MACE-MPA-0+D3(BJ) (machine-learned potential) run on GeSbSe3 (space group R-3) finished: volume = 26.5 Å³/atom
PBE0-1/3+SOC run on HfTi2Pt4P4 (space group I-42m) finished: computed smallest direct gap = 2.761 eV
hybrid DFT (HSE06) run on GaAlNAs (space group P4̄m2) finished: volume = 16.0 Å³/atom
hybrid DFT (HSE06) run on Ba₂MgS₂Br₂ (space group I4/mmm), +2% (100) biaxial strain finished: computed band gap = 3.33 eV